1. perovskite KZnF3 (space group Pm-3m): PET-OMAD, Reuss's bound at 300 K, on a structure that the potential relaxed and DFT didn't bulk elastic modulus 73 GPa [measured: bulk modulus 79.97 GPa (perovskite, 295 K, adiabatic, ultrasonic pulse)]
2. zircon-type yttrium orthovanadate: r2SCAN frequency of the highest optical mode at Γ with LO–TO splitting 969 cm^-1